Computed values

| Compound | Symmetry | System | Theory | Remark | Electron affinity [eV] |
|---|---|---|---|---|---|
| trigonal Cd<sub>2</sub>HgSeTe<sub>2</sub> | P3m1, trigonal | (11-20) surface, 9.0 Å film | SCAN | - | 4.29 |
| hexagonal ordered InSe<sub>0.5</sub>S<sub>0.5</sub> | P6<sub>3</sub>mc, hexagonal | 2D form, 1 layer | HSE06@PBE | doubtful | 4.31 |
| 1T-HfSe2 | P-3m1 | sheet, 2 layers | HSE06@PBE | - | 4.70 |
| orthorhombic Sn<sub>3</sub>Se<sub>2</sub>Te | Immm, orthorhombic | (100) surface, 4.4 Å film | DFT-PBEsol | - | 3.61 |
| monoclinic CoP<sub>2</sub> | P2<sub>1</sub>/c, monoclinic | (100) surface, 10.1 Å film | r2SCAN0 | doubtful: the step to a band edge, which was taken from another method's bands, may not hold here | 4.78 |
| monoclinic Li<sub>3</sub>Ga<sub>2</sub>AlO<sub>6</sub> | C2/m, monoclinic | (010) surface, 8.6 Å film | HSE06@PBE | - | 2.73 |
| cubic Mg<sub>3</sub>P<sub>2</sub> | Pn-3m, cubic | (111) surface, 6.9 Å film | DFT-r2SCAN | - | 2.42 |
| ZnSiN2 | R3m | (11-20) surface, 4.6 Å film | HSE06@PBE | - | 4.28 |
| KSn₂AsBr₂ | P6̄m2 | (112̄0) surface, 6.3 Å film | DFT-HSE06 | - | 4.03 |
| orthorhombic ordered Zr<sub>0.5</sub>Ti<sub>0.5</sub>O<sub>2</sub> | Pmma, orthorhombic | (100) surface, 3.9 Å film | DFT-HSE06 | - | 3.60 |
| Na<sub>2</sub>SO<sub>4</sub>-V | - | (001) surface, 12.3 Å film | DFT-PBEsol | - | 2.14 |
| monoclinic RbAgHfTe<sub>3</sub> | P2<sub>1</sub>/m, monoclinic | (010) surface, 4.2 Å film | DFT-PBEsol | - | 3.81 |